compound & functional & enthalpy of formation [eV per atom] \\
\hline
lead chlorapatite (Pb₅(PO₄)₃Cl) & r²SCAN & -2.04 \\